First-principles data

Formula	Space group	Functional	Result
Pb2(C2O4)Br2	No. 12	r2SCAN+rVV10 shifted to the HSE06 gap	onset of direct absorption at 1 per μm 3.95 eV; computed onset above band gap 0.14 eV; onset of direct absorption at 10 per μm 4.15 eV; direct absorption at 589 nm 0.00 per μm; efficiency of an ideal solar cell 0.5 μm thick by direct absorption 0.0 %
calcium iridium oxide Ca4IrO6	No. 167	HSE06 hybrid DFT	hole mass in the heaviest direction 3.4 m_e; hole density of states mass 3.1 m_e; effective density of valence states at 300 K 1.4e+20 per cm³